At the HLE17 level, HfNb2P (Cmcm) (under biaxial strain of +4.5% in the (001) plane, other dimensions fixed) shows a density of states within about 0.2 eV of the Fermi energy of 0.483 states/eV per atom.
According to SCAN+rVV10, In4AlAsSb4 (R3m) (remark: doubtful: it includes the strain energy of another functional's geometry) has a ΔEf of -0.18 eV atom⁻¹.
According to r2SCAN, La2ScInO6 (P2_1/c) (pressure: 6 GPa) has a cell volume per atom of 13.2 Å3/atom.
At the r2SCAN level, LaAg2SbO2Se2 (P4mm) shows a volumetric mass density of 7.221 g/cm^3, an average nearest-neighbor distance of 2.521 Å, a unit cell dimension a of 4.013 Å, a c lattice constant of 9.514 Å and an avg. NN distance at the Sb site (4 neighbors) of 2.261 Å.
At the HSE06+D3(BJ) level, C4H10Se (P2_1) (pressure: 4 GPa) shows a me* of 0.86 mₑ.
At the CHGNet 0.3.0 (machine-learned potential) level, NaYCo4O8 (F-43m) shows a cell volume per atom of 11.9 Å3/atom.
According to r2SCAN, CaBi2SnO6 (R3) has a cell volume per atom of 14.8 Å3/atom.
At the PBEsol level, Cr4SnS8 (F-43m) (FM configuration) shows a calculated band-gap energy of 0.00 eV.
According to PET-OMAD-S (machine-learned potential), Ba4SbI5 (Immm) (remark: without LO-TO splitting) has a highest optical phonon frequency at Γ of 114 cm^-1.
At the PBEsol level, Ta2Nb2MoP5 (P-6m2) (P-6m2 order with 13% unlike pairs) shows a density of states within about 0.4 eV of the Fermi energy of 0.303 states/eV per atom.
At the HSEsol+SOC level, Y3Sc2SiTe5 (C2/m) shows a calculated band-gap energy of 0.00 eV.
According to rMS-RPBEl, Cu2CdSnS2Se2 (Pc) (remark: doubtful: it includes the strain energy of another functional's geometry) has a ΔEf of -0.28 eV atom⁻¹.
According to PET-OMat-S (machine-learned potential), MoAgCl6 (R-3) (uniaxial [1-100] strain of +2%) has a strain-induced change in total energy of 0.350 meV/atom and an axial stress under uniaxial loading (tensile positive) of 0.211 GPa.
At the PBEsol level, CsRb2TcO4 (I-42m) (remark: doubtful: the cells may be in different spin or electronic states, so their differences needn't come from the stated change) shows a ΔEf of -1.57 eV atom⁻¹.
At the r2SCAN level, Ta2Nb2VC5 (R3m) shows a density of states within about 0.2 eV of the Fermi energy of 0.376 states/eV per atom.
According to PBEsol+D3, Ga2SbPAs2 (P3m1) (remark: doubtful: it includes the strain energy of another functional's geometry) has a ΔEf of -0.07 eV atom⁻¹.